Calculations on the (001) surface of ScBN2 (C2/m) (9.8 Å film) with PBEsol yield a surface energy of 0.27 J/m².

Calculations on cubic Al2 C1 Ta3 (P4_132) with PBEsol yield a formation energy of -0.48 eV per atom.

With PBEsol, we obtain for ruthenium-site niobium in orthorhombic RuB2 (1/8 substitution) a density of states within about 0.4 eV of the Fermi level of 0.210 states/eV per atom.

With r²SCAN+rVV10, we obtain for a neutral Cd-on-Zn antisite (site 1 of 2) in Cd2ZnS2Se (Cm) (24-atom cell, from the pure elements) (remark: doubtful: it includes the strain energy of another functional's geometry) a formation energy of 0.15 eV.

Calculations on arsenic-site tin (site 2 of 3) in monoclinic As5 In6 N1 (Cm) (1/15 substitution) with LDA (remark: doubtful) yield a net spin moment of the cell of 0.154 μB and a largest spin moment on one atom of 0.043 μB.

With r²SCAN+D3(BJ), we obtain for a neutral Ga-on-P antisite (site 2 of 3) in Ga2Al2NP3 (P1) (32-atom cell, from the pure elements) a formation energy of 3.08 eV.

With HSE06, we obtain for a neutral niobium antisite on the tungsten site in rhombohedral C3 Nb2 V1 W1 (R3m) (28-atom simulation cell, with respect to the elemental phases) (remark: doubtful: it includes the strain energy of another functional's geometry) a formation energy of -2.03 eV.

With r2SCAN, we obtain for orthorhombic Ni1 Si1 W1(0 0 1) (Pnma) (13.9-Å-thick slab) a mean distance to the nearest neighbour of 2.353 Å, a distance between the film's outermost nuclei of 12.73 Å and a shortest distance between two atoms of 2.237 Å.